First-principles data

When Fe11Co7Al2 (P-4m2) is calculated with r2SCAN meta-GGA, the strain at the best simple match to GaAs(001) that keeps its symmetry is 0.0 %.